Computed values

Calculations on a neutral Al vacancy in CoAl (R-3m) (32-atom cell) with DFT (PBEsol) yield a density of states within about 0.4 eV of the Fermi level of 0.928 states/eV per atom, a spin polarisation near the Fermi level of -26.51 % and a largest spin moment on one atom of 0.808 μB.
Calculations on Ti$_3$CN$_2$ (P-3m1, trigonal) with BLYP yield a density of states within about 0.4 eV of the Fermi level of 0.379 states/eV per atom.
With DFT (PBE), we obtain for the Ni-Al compound Ni$_3$Al$_5$ (P4/mmm, tetragonal) a density of states within about 0.4 eV of the Fermi level of 0.311 states/eV per atom.
Calculations on In2AlGa5 (Fmmm) with DFT (PBE) yield a density of states within about 0.4 eV of the Fermi level of 0.417 states/eV per atom and an energy of mixing from InAl3 and InGa3 in the Pmmm structure of 6.441 meV/atom.
Calculations on N$_\text{C}$ (site 1 of 2) in Si$_7$C$_4$Ge$_3$ (Imm2, orthorhombic) (25% N doping) with DFT (PBE) yield a density of states within about 0.4 eV of the Fermi level of 0.215 states/eV per atom.
Calculations on V$_\text{O}^{0}$ (site 4 of 5) in hafnium tungsten oxide HfWO$_5$ (Pm, monoclinic) (simulation box of 28 atoms) with DFT (PBE) yield a density of states within about 0.4 eV of the Fermi level of 0.174 states/eV per atom.
Calculations on Pb$_\text{Sn}$ in cadmium tin antimonide Cd$_6$SnSb (P4/mmm, tetragonal) (sublattice concentration 1/4) with DFT (PBEsol) (remark: doubtful) yield a density of states within about 0.4 eV of the Fermi level of 0.312 states/eV per atom.
Calculations on In4Bi3P (I4mm) with DFT (PBE) yield a density of states within about 0.4 eV of the Fermi level of 0.386 states/eV per atom and an energy of mixing from InBi and InP in the P4/nmm structure of 32.36 meV/atom.
With RPBE, we obtain for TiTaCN (R3m) a density of states within about 0.4 eV of the Fermi level of 0.332 states/eV per atom.
With DFT (PBEsol), we obtain for a neutral N vacancy (next to 6 Nb) in TaNb3N4 (P-6m2) (32-atom cell) a density of states within about 0.4 eV of the Fermi level of 0.336 states/eV per atom.
Calculations on a neutral O vacancy (site 4 of 4) in Ca3ZnCu2O6 (P2/m) (24-atom cell) with DFT (PBE) (remark: doubtful: the average over energy may be far from the value at the Fermi level itself, and can even change the other way) yield a density of states within about 0.4 eV of the Fermi level of 0.116 states/eV per atom.
Calculations on rock-salt hafnium monocarbide (Fm-3m, cubic) with WC yield a density of states within about 0.4 eV of the Fermi level of 0.145 states/eV per atom, a shear modulus (Hill average) of 192.2 GPa, a Young's modulus (Hill average) of 460.8 GPa, an elastic constant C11 of 541.7 GPa, an elastic constant C12 of 111.8 GPa and an elastic constant C44 of 178.3 GPa. Experimentally, it has a shear modulus of 193 GPa (300 K), a Young's modulus of 410 GPa (reference value at or below room temperature), a C11 of 500 GPa (B1 NaCl, 298 K), a C12 of 114 GPa (B1 NaCl, 298 K) and a C44 of 180 GPa (B1 NaCl, 298 K).